First-principles data

We ran DFT (r2SCAN) on the (10-10) surface of Sn3STe2 in P-3m1 (11.2 Å film) and found that its WF is 4.34 eV. We ran revPBE+D3(BJ) on a (100) slab of orthorhombic ZnGeN$_2$ (13.6 Å film) and found that its CBM depth below vacuum is 4.25 eV. We ran DFT-PBEsol on aluminum at the germanium position (site 5 of 5) in ordered Si$_{0.5}$Ge$_{2.5}$N$_4$ in Pm, #6 (1 in 10) and found that its unit cell dimension a is 7.982 Å, its lattice parameter b is 3.048 Å, its c lattice constant is 8.004 Å, its average of the 4 shortest interatomic distances from the doping site is 1.857 Å and its relative variation of the volume per atom is 0.303 %. We ran DFT-PBEsol on a neutral In vacancy in InGaAl2N4 in Pm (32-atom cell) and found that its average outward displacement of the defect's nearest neighbors is 0.044 Å and its max. displacement of host atoms is 0.156 Å. We ran PBE+D3(BJ) on Mo1 S4 V1 in P$\bar{3}$m1, #164 and found that its DOS within ~0.4 eV of E$_F$ is 0.277 states/eV per atom, its spin polarisation of the electronic states near the Fermi level is -18.00 % and its largest atomic spin magnetic moment is 0.625 μ_B. When a (0001) slab of Bi-I (7.8 Å film) is calculated with DFT (r2SCAN), the DOS within ~0.2 eV of E$_F$ is 0.132 states/eV per atom. We ran DFT-PBEsol on a neutral vacant silicon site (site 8 of 9) in C1 Si9 in R3m, #160 (40-atom cell) and found that its DOS within ~0.4 eV of E$_F$ is 0.167 states/eV per atom. We ran DFT-PBEsol on a (100) slab of Pb1 Se5 Sn4 in I4/mmm, #139 (8.5 Å film) and found that its computed E$_g$^dir is 0.710 eV. When a (001) slab of tetragonal BaO$_2$ in I4/mmm, #139 (3.4 Å film) is calculated with DFT (r2SCAN), the CBM depth below vacuum is 1.28 eV. We ran PBE+D3(BJ) on a sheet of Bi1 S3 Sb1 in C2/m, #12 (2 layers) and found that its computed E$_g$^dir is 0.535 eV. We ran optB88-vdW on a sheet of ordered AlSe$_{0.5}$S$_{0.5}$ in R3m, #160 (3 layers) (remark: doubtful) and found that its valence band maximum below the vacuum level is 5.77 eV. We ran DFT-PBEsol on a (11$\bar{2}$0) slab of ordered In$_{0.5}$Ga$_{0.5}$P in P3m1, #156 (8.0 Å film) and found that its valence band maximum below the vacuum level is 5.43 eV. When silicon at the aluminum position in Ag1 Al2 Pd1 in Fm$\bar{3}$m, #225 (25% Si) is calculated with DFT-PBE, the DOS within ~0.4 eV of E$_F$ is 0.268 states/eV per atom. We ran DFT-PBEsol on selenium at the antimony position in Ag1 Ba2 Sb1 in Fm$\bar{3}$m, #225 (1 in 8) (remark: doubtful) and found that its substitution energy E$_{sub}$ is -0.85 eV. When bismuth at the tin position (next to 3 Ge and 1 Sn) in Ge2 Si1 Sn3 in P3m1, #156 (1 in 12) is calculated with vdW-DF-cx, the DOS within ~0.4 eV of E$_F$ is 0.149 states/eV per atom. When a (110) slab of zinc-blende AlP (5.8 Å film) is calculated with hybrid DFT (HSE06), the computed E$_g$^dir is 1.231 eV. When bulk AlP (cubic, F-43m) is measured, the smallest direct gap is 3.6 eV (4.2 K, at Γ point).